Calculated properties

With optB88-vdW, we obtain for CaAuBF<sub>10</sub> in #143 a density ρ of 3.60 g/cm^3 and a ΔE vs. competing phases of 36 meV per atom.
Calculations on Al<sub>3</sub>Cu<sub>2</sub>RbO<sub>6</sub> in #11 (no spin) with r2SCAN meta-GGA yield a density ρ of 4.02 g/cm^3, an E<sub>coh</sub> of 5.39 eV/atom and a DOS at E<sub>F</sub> of 0.299 per eV per atom.
With r2SCAN meta-GGA, we obtain for Hf<sub>3</sub>Ge<sub>2</sub>SiO<sub>12</sub> in #15 a density ρ of 8.20 g/cm^3, a ΔE vs. competing phases of 29 meV per atom and an E<sub>coh</sub> of 6.65 eV/atom.
Calculations on RbGd2H2O2 in P63/mmc with r2SCAN meta-GGA yield a density ρ of 6.72 g/cm^3, an E<sub>coh</sub> of 4.64 eV/atom and a DOS at E<sub>F</sub> of 0.364 per eV per atom.
Calculations on Sc<sub>15</sub>Cs<sub>4</sub>S<sub>18</sub> in #148 (no spin) with r²SCAN+rVV10 yield a density ρ of 3.33 g/cm^3, an E<sub>coh</sub> of 5.30 eV/atom and a DOS at E<sub>F</sub> of 0.502 per eV per atom.
Calculations on PdGeS in #29 with r2SCAN meta-GGA yield a density ρ of 6.77 g/cm^3, a ΔE vs. competing phases of -29 meV per atom and an E<sub>coh</sub> of 4.14 eV/atom.
Calculations on Al<sub>2</sub>Zn<sub>12</sub>AgCs in #150 with r²SCAN+rVV10 yield a density ρ of 6.09 g/cm^3, a ΔE vs. competing phases of 42 meV per atom and a DOS at E<sub>F</sub> of 0.24 per eV per atom.
With r2SCAN meta-GGA, we obtain for dirubidium selenide in #62 a density ρ of 3.54 g/cm^3, a ΔE vs. competing phases of 11 meV per atom and an E<sub>coh</sub> of 2.59 eV/atom. Measurements on Rb2Se (Fm-3m) find a cohesive energy of 2.78 eV per atom (heats of formation). Measurements on Rb2Se (cubic, Fm-3m) find a density of 3.16 g/cm³.
With r2SCAN meta-GGA, we obtain for K2BiSbTe4 in R-3m a density ρ of 5.22 g/cm^3, a ΔE vs. competing phases of 1 meV per atom and an E<sub>coh</sub> of 2.63 eV/atom.
Calculations on CoFeMn in #11 with r2SCAN meta-GGA yield a density ρ of 7.67 g/cm^3, a ΔE vs. competing phases of 174 meV per atom, an E<sub>coh</sub> of 4.23 eV/atom and a DOS at E<sub>F</sub> of 0.46 per eV per atom.
With r2SCAN meta-GGA, we obtain for AgThSbO in #129 a density ρ of 9.63 g/cm^3, a ΔE vs. competing phases of 26 meV per atom and an E<sub>coh</sub> of 5.43 eV/atom.
With r2SCAN meta-GGA, we obtain for ordered PdGe<sub>0.5</sub>Si<sub>0.5</sub> in #11 a density ρ of 8.41 g/cm^3, a ΔE vs. competing phases of 45 meV per atom, an E<sub>coh</sub> of 4.65 eV/atom and a DOS at E<sub>F</sub> of 0.25 per eV per atom.
With r²SCAN+U, we obtain for molybdic oxide in #100 a density ρ of 4.10 g/cm^3 and a ΔE vs. competing phases of 34 meV per atom. When MoO3 (Pnma) is measured, the density is 4.7 g/cm³ (298 K).
Calculations on Ti<sub>3</sub>MnN<sub>4</sub> in #123 with r2SCAN meta-GGA yield a density ρ of 5.58 g/cm^3, a ΔE vs. competing phases of 15 meV per atom, an E<sub>coh</sub> of 6.15 eV/atom and a DOS at E<sub>F</sub> of 0.32 per eV per atom.
Calculations on Ru<sub>3</sub>CoSi<sub>4</sub> in #229 with r2SCAN meta-GGA yield a density ρ of 8.16 g/cm^3, a ΔE vs. competing phases of 109 meV per atom, an E<sub>coh</sub> of 5.79 eV/atom and a DOS at E<sub>F</sub> of 0.29 per eV per atom.
Calculations on TaZrRa<sub>2</sub>O<sub>6</sub> in #166 with r2SCAN meta-GGA yield a density ρ of 9.26 g/cm^3, a ΔE vs. competing phases of 28 meV per atom, an E<sub>coh</sub> of 6.64 eV/atom and a DOS at E<sub>F</sub> of 0.21 per eV per atom.
With r2SCAN meta-GGA, we obtain for Ta3Pd4 in P4/mmm a density ρ of 14.25 g/cm^3, a ΔE vs. competing phases of 14 meV per atom, an E<sub>coh</sub> of 6.15 eV/atom and a DOS at E<sub>F</sub> of 0.49 per eV per atom.
Calculations on OsSc<sub>2</sub>K in #129 with r2SCAN meta-GGA yield a density ρ of 3.70 g/cm^3, a ΔE vs. competing phases of 134 meV per atom, an E<sub>coh</sub> of 4.45 eV/atom and a DOS at E<sub>F</sub> of 0.58 per eV per atom.
Calculations on Ni<sub>7</sub>B<sub>3</sub> in #186 with r2SCAN meta-GGA yield a density ρ of 8.23 g/cm^3, a ΔE vs. competing phases of 15 meV per atom, an E<sub>coh</sub> of 5.37 eV/atom and a DOS at E<sub>F</sub> of 0.48 per eV per atom.
With r2SCAN meta-GGA, we obtain for Ti<sub>3</sub>La<sub>2</sub>O<sub>9</sub> in #74 a density ρ of 5.31 g/cm^3 and an E<sub>coh</sub> of 6.95 eV/atom.
Calculations on Rb5Ti24Cl29 in C2/m with r²SCAN+rVV10 yield a density ρ of 3.42 g/cm^3, a ΔE vs. competing phases of 39 meV per atom, an E<sub>coh</sub> of 4.33 eV/atom and a DOS at E<sub>F</sub> of 0.17 per eV per atom.
With r²SCAN+rVV10, we obtain for Ba4SiTeSe in I212121 a density ρ of 5.01 g/cm^3, a ΔE vs. competing phases of 36 meV per atom and an E<sub>coh</sub> of 4.16 eV/atom.
Calculations on Pt<sub>7</sub>Ni<sub>4</sub> in #2 with r2SCAN meta-GGA yield a density ρ of 17.36 g/cm^3, a ΔE vs. competing phases of 41 meV per atom, an E<sub>coh</sub> of 5.39 eV/atom and a DOS at E<sub>F</sub> of 0.83 per eV per atom.
With r²SCAN+rVV10, we obtain for Na<sub>4</sub>Lu<sub>3</sub>InP<sub>8</sub>S<sub>24</sub> in #146 a density ρ of 3.22 g/cm^3, a ΔE vs. competing phases of 14 meV per atom and an E<sub>coh</sub> of 4.01 eV/atom.
With r2SCAN meta-GGA, we obtain for ThHf2O6 in P21/c a density ρ of 9.90 g/cm^3, a ΔE vs. competing phases of 105 meV per atom and an E<sub>coh</sub> of 7.80 eV/atom.
Calculations on cubic zirconium trialuminide with r2SCAN meta-GGA yield a density ρ of 4.19 g/cm^3, a ΔE vs. competing phases of 24 meV per atom, an E<sub>coh</sub> of 4.62 eV/atom and a DOS at E<sub>F</sub> of 0.42 per eV per atom. Experimentally, ZrAl3 (tetragonal, I4/mmm) has a density of 4.1 g/cm³.
With r2SCAN meta-GGA, we obtain for TaZrCN in #123 a density ρ of 10.68 g/cm^3, a ΔE vs. competing phases of 88 meV per atom, an E<sub>coh</sub> of 7.74 eV/atom and a DOS at E<sub>F</sub> of 0.32 per eV per atom.
Calculations on GaZn<sub>2</sub>MgLiO<sub>5</sub> in #5 with r2SCAN meta-GGA yield a density ρ of 4.54 g/cm^3, a ΔE vs. competing phases of 37 meV per atom and an E<sub>coh</sub> of 4.41 eV/atom.
With r2SCAN meta-GGA, we obtain for cubic perovskite sodium metatantalate a density ρ of 6.82 g/cm^3, a ΔE vs. competing phases of 26 meV per atom and an E<sub>coh</sub> of 6.36 eV/atom. Experimentally, NaTaO3 (perovskite type, Pnma) has a density of 7.119 g/cm³ (X-ray cell volume).
With r2SCAN meta-GGA, we obtain for Ti5AlBi3 in P63/mcm a density ρ of 8.60 g/cm^3, a ΔE vs. competing phases of 66 meV per atom, an E<sub>coh</sub> of 4.01 eV/atom and a DOS at E<sub>F</sub> of 0.64 per eV per atom.
Calculations on Sn<sub>5</sub>Pt<sub>5</sub>Nb<sub>4</sub> in #82 with r2SCAN meta-GGA yield a density ρ of 10.67 g/cm^3, a ΔE vs. competing phases of -92 meV per atom and an E<sub>coh</sub> of 5.61 eV/atom.
Calculations on elemental iron in #10 with r2SCAN meta-GGA yield a density ρ of 7.74 g/cm^3, a ΔE vs. competing phases of 75 meV per atom, an E<sub>coh</sub> of 4.59 eV/atom and a DOS at E<sub>F</sub> of 0.65 per eV per atom. Experiment gives Fe (Im-3m) a cohesive energy of 4.29 eV per atom (0 K). Experiment gives Fe (cubic) a density of 7.87 g/cm³.